{"formula": "orthorhombic BeSiP2", "sg": "Pna2_1, #33", "case": "H_i defect", "xc": "the study of a defect (r2SCAN, against HSE06's band edges)", "defect's formation energy in mid-gap, under the growth that favours it [eV]": 2.01}
{"formula": "LaCeTiO5", "sg": "P21/m", "case": "(001) surface", "xc": "r2SCAN", "surface energy [J/m2]": 0.4}
{"formula": "triclinic SnV4O12", "sg": "P-1, #2", "xc": "r2SCAN", "electron self-trapping energy [eV]": 0.32, "depth of the self-trapped electron's level [eV]": 0.90, "depth of the level of an electron self-trapped on V [eV]": 0.90}
{"formula": "Li4Ba3Cu2Ge2SiS12", "sg": "C2", "xc": "r2SCAN", "net magnetic moment [μB/atom]": 0.0}
{"formula": "orthorhombic Ta5Zn(310) surface", "sg": "Cmmm, #65", "xc": "r2SCAN", "surface energy [J/m2]": 2.6}
{"formula": "rhombohedral Ba3(AsO4)2 (barium arsenate)", "sg": "R-3m, #166", "xc": "r2SCAN", "electronic permittivity": 3.29, "lowest optical vibration at Γ [cm⁻¹]": 50, "highest vibration at Γ, with the longitudinal shift [cm⁻¹]": 890}
{"formula": "orthorhombic PbGaF7", "sg": "Imma, #74", "xc": "r2SCAN", "volume [Å³/atom]": 16}
{"formula": "chalcopyrite BeSnP2", "xc": "r2SCAN", "density [g/cm³]": 3.96, "energy above competing phases [meV/atom]": 4, "cohesive energy [eV/atom]": 3.75}
{"formula": "orthorhombic PdAu2", "sg": "Immm, #71", "xc": "r2SCAN", "bulk modulus [GPa]": 165}
{"formula": "tetragonal BaCaPd4Si4(001) surface", "sg": "P4/mmm, #123", "xc": "r2SCAN", "work function [eV]": 1.2}
{"formula": "rhombohedral Sc6Ni14PtSi7", "sg": "R3m, #160", "xc": "r2SCAN", "density [g/cm³]": 6.63, "energy above competing phases [meV/atom]": 53, "cohesive energy [eV/atom]": 5.32, "states at Fermi level [per eV per atom]": 0.62}
{"formula": "tetragonal NaLi2Al3Sb2Te2Br2", "sg": "P-4m2, #115", "xc": "r2SCAN+rVV10", "shear modulus [GPa]": 11, "Young's modulus [GPa]": 30}